Q: What does r2SCAN+rVV10 give for the reaction O-[C3H9Si]* + Hf(MeCp)2Me2 → O-Hf(MeCp)2Me* + [C3H9Si]Me (Hf(MeCp)2Me2 = dimethylbis(methylcyclopentadienyl)hafnium) at a full inhibitor layer of (dimethylamino)trimethylsilane (bound by SiMe3(NMe2) + H* → SiC3H9* + C2H7N; 2.8 per nm²), less one molecule per cell, on a-SiO2 slab with 4.1 surface OH per nm² (slab cell with a surface area of 1.45 nm²) (remark: not checked against measurements; one patch of a glass that a learned potential made; the slab has a lower form)?
A: The ΔE, separated reactants → adsorbed products is -1.37 eV and the ΔE, separated reactants → separated products is -0.91 eV.

Q: What does optB88-vdW//r2SCAN+rVV10 give for the reaction O-H* + Ru(EtCp)2 → O-Ru(EtCp)* + EtCpH (Ru(EtCp)2 = bis(ethylcyclopentadienyl)ruthenium) at a full inhibitor layer of acetic acid (bound by AcOH + OH* → C2H3O2* + H2O; 3.4 per nm²) on amorphous WO3 slab with a surface OH density of 4.1 per nm², modeling the native oxide on tungsten (slab cell with a surface area of 1.46 nm²) (remark: not checked against measurements; one patch of a glass that a learned potential made)?
A: The ΔE, separated reactants → adsorbed products is -0.03 eV and the ΔE, separated reactants → separated products is 0.46 eV.

Task: estimate the r2SCAN+rVV10//rev-vdW-DF2 result for the reaction MoH2(Cp)* → MoH2* + (Cp)* on Mo(111) (remark: this method puts whole depositions too far uphill).
Answer: reaction energy relative to isolated adsorbed species, without coadsorbate interactions 0.07 eV

Q: What does rev-vdW-DF2//r2SCAN+rVV10 give for the reaction [C4H9S]* + MoO2Cl2 → Cl* + [C4H9S]MoO2Cl at a full inhibitor layer of butanethiol (bound by BuSH + OH* → C4H9S* + H2O; 2.7 per nm²), less one molecule per cell, on a-TiO2 slab with 4.1 surface OH per nm² (slab cell with a surface area of 1.46 nm²) (remark: not checked against measurements; one patch of a glass that a learned potential made)?
A: The ΔE, separated reactants → separated products is -0.07 eV.